DFT results

r2SCAN+SOC run on Th2SbN2 (I4/mmm), -3% biaxial strain in the (001) plane, other dimensions held finished: electronic density of states near the Fermi level (within about 0.2 eV) = 0.194 states/eV per atom, ΔE vs. the undeformed cell = 30.92 meV atom⁻¹, average in-plane stress (tensile positive) = -7.749 GPa
PBEsol run on CuAl (P-6m2), +2% uniaxial strain along [1-100], other dimensions held (remark: without LO-TO splitting) finished: highest-frequency Γ mode without LO–TO splitting = 327 cm⁻¹